Simulation summary

[r2SCAN on HSE06 geometries] monoclinic HfO2 [P21/c], C on O's site next to Ta on Hf's site, charge +2, spin 1/2, on the O site with 3 Hf at a mean 2.08 Å, about C1 symmetry, nucleus: Hf with 7 O at 2.03 to 2.24 Å, 3.11 Å from the atom with the most spin (remark: hardly checked against measurements for such a metal; the isotropic part lacks core polarization): A_iso(¹⁷⁷Hf) = 27.7 MHz, ¹⁷⁷Hf dipolar HFC A_dip (A∥ = A_iso + 2A_dip) = 1.81 MHz